{"compound": "Ti2N", "space_group": "No. 136", "system": "Hf solute, chemical-potential range limited by precipitation of the pure elements or by vacancies forming spontaneously, without other compounds as competing phases", "method": "r2SCAN", "remark": "this method missed its lab check", "activation energy for Ti-vacancy-mediated diffusion at equilibrium under Ti-rich conditions, referenced to the most stable site [eV]": 6.14, "equilibrium activation energy for diffusion by the Ti vacancy mechanism, relative to its most stable site (N-rich limit) [eV]": 3.94}
{"compound": "TiC", "space_group": "No. 225", "system": "Hf solute, chemical-potential range limited by precipitation of the pure elements or by vacancies forming spontaneously, without other compounds as competing phases", "method": "optB86b-vdW on r²SCAN geometries", "remark": "the same calculation in r2SCAN missed its lab check; this route is in doubt", "activation energy for Ti-vacancy-mediated diffusion at equilibrium under Ti-rich conditions, referenced to the most stable site [eV]": 10.95, "equilibrium activation energy for diffusion by the Ti vacancy mechanism, relative to its most stable site (C-rich limit) [eV]": 10.09}
{"compound": "RuTi", "space_group": "No. 221", "system": "Li solute, chemical-potential range limited by precipitation of the pure elements or by vacancies forming spontaneously, without other compounds as competing phases", "method": "optB86b-vdW on r²SCAN geometries", "remark": "the same calculation in r2SCAN missed its lab check; may not be converged with the cell's size; this route is in doubt", "equilibrium activation energy for diffusion by the Ti vacancy mechanism, relative to its most stable site (Ru-rich limit) [eV]": 5.04, "activation energy for Ti-vacancy-mediated diffusion at equilibrium under Ti-rich conditions, referenced to the most stable site [eV]": 7.60}
{"compound": "TiB2", "space_group": "P6/mmm", "system": "dissolved Ca, rich limits set by the pure elements or spontaneous vacancies, ignoring other compounds", "method": "PBEsol on r²SCAN geometries", "remark": "the same calculation in r2SCAN missed its lab check; may not be converged with the cell's size; this route is in doubt", "activation energy for Ti-vacancy-mediated diffusion at equilibrium under Ti-rich conditions, referenced to the most stable site [eV]": 11.80, "equilibrium activation energy for diffusion by the Ti vacancy mechanism, relative to its most stable site (B-rich limit) [eV]": 8.41}
{"compound": "Ti5Si3", "space_group": "No. 193", "system": "Ge solute, chemical-potential range limited by precipitation of the pure elements or by vacancies forming spontaneously, without other compounds as competing phases", "method": "RPBE on r²SCAN geometries", "remark": "the same calculation in r2SCAN missed its lab check; this route is in doubt", "activation energy for Ti-vacancy-mediated diffusion at equilibrium under Ti-rich conditions, referenced to the most stable site [eV]": 8.51, "equilibrium activation energy for diffusion by the Ti vacancy mechanism, relative to its most stable site (Si-rich limit) [eV]": 4.41}